1. Gd-doped, O-deficient tetragonal Hf0.5Zr0.5O2 (P42/nmc) with Gd on 12.5% of cation sites and compensating vacancies on 3.12% of O sites, clamped to the polar phase's (001) plane at -2% biaxial strain, in its own lowest orientation, one quasi-random Hf14Zr14Gd4O62 cell: r²SCAN (remark: the same calculation in r2SCAN+rVV10 missed its lab check; the tetragonal cell is distorted, and is tetragonal only on average; nearer to cubic than to tetragonal) energy relative to the polar Pca21 film -27.9 meV per formula unit
2. nonpolar orthorhombic Pbcn polymorph of Hf0.5Zr0.5O2 at cation fractions of 6.25% Al and 6.25% Ta, clamped to the polar phase's (001) plane at -2% biaxial strain, in its own lowest orientation, one quasi-random Hf14Zr14Al2Ta2O64 cell: r²SCAN+rVV10 (remark: not checked against measurements) energy relative to the polar Pca21 film 9.8 meV per formula unit
3. orthorhombic antipolar HfO2 (space group No. 61, Pbca) containing neodymium on 6.25% of its cation sites and charge-balancing oxygen vacancies on 1.56% of its O sites, clamped to the polar phase's (111) plane at -2% biaxial strain, in its own lowest orientation, one quasi-random Hf30Nd2O63 cell: r²SCAN (remark: not checked against measurements) energy relative to the polar Pca21 film -5.9 meV per formula unit
4. Mg-doped, O-deficient tetragonal Hf0.5Zr0.5O2 (P42/nmc) with Mg on 3.12% of cation sites and compensating vacancies on 1.56% of O sites, clamped to the polar phase's (001) plane at +1% biaxial strain, in its own lowest orientation, one quasi-random Zr16Hf15MgO63 cell: HSE06 on r²SCAN+rVV10 geometries (remark: the same calculation in r2SCAN+rVV10 missed its lab check; the tetragonal cell is distorted, and is tetragonal only on average) energy relative to the polar Pca21 film 44.5 meV per formula unit
5. Pca2₁ HfO2 with 6.25% Ce on the cation sites, clamped to the polar phase's (001) plane at +3% biaxial strain, in its own lowest orientation, one quasi-random Hf30Ce2O64 cell: LDA (remark: not checked against measurements) energy relative to the polar Pca21 film -20.4 meV per formula unit
6. polar Pca2₁ ZrO2 containing La on 6.25% of cation sites together with compensating O-site vacancies on 1.56% of O sites, clamped to the polar phase's (001) plane at +2% biaxial strain, in its own lowest orientation, one quasi-random Zr30La2O63 cell: LDA (remark: not checked against measurements) energy relative to the polar Pca21 film -13.3 meV per formula unit
7. tin-doped Hf0.5Zr0.5O2, monoclinic P21/c polymorph, 6.25% cation-site doping, clamped to the polar phase's (001) plane at -2% biaxial strain, in its own lowest orientation, one quasi-random Hf15Zr15Sn2O64 cell: r²SCAN+rVV10 (remark: not checked against measurements) energy relative to the polar Pca21 film -28.0 meV per formula unit
8. polar orthorhombic (Pca21) HfO2 with Y on 6.25% of the cation sites and Nb on 6.25% of the cation sites, clamped to the polar phase's (001) plane at 0% biaxial strain, in its own lowest orientation, one quasi-random Hf28Y2Nb2O64 cell: r²SCAN+rVV10 (remark: not checked against measurements) energy relative to the polar Pca21 film 0.0 meV per formula unit